First-principles data

Compound	Space group	Case	Functional	Remark	Result
tetragonal Pb2AlNbO6	P4/mmm, no. 123	+1% biaxial strain in the (001) plane	DFT (LDA)	doubtful	electron effective mass 0.41 electron masses
TaRe2S5Se	-	isolated sheet, -1.2% uniaxial strain in its plane, at right angles to a shortest lattice vector	DFT-PBE	-	transverse strain in the plane 0.497 %
rhombohedral Zr2Si3CGe4	R3m, no. 160	-	DFT-PBEsol	-	formation energy 0.1 eV per atom
Ga4Al2PAs5	Cm	-	GFN1-xTB (tight binding)	-	shear modulus (Hill average) 30.19 GPa; Young's modulus (Hill average) 77.17 GPa